DFT results

Compound & Symmetry & Method & V/N [Å3/atom] \\
\hline
C2 Ga1 Nb4 Zn1 & No. 187 & N12 & 14.2 \\
Cu2 Hg1 S4 Ti1 & No. 121 & DFT-LDA & 19.0 \\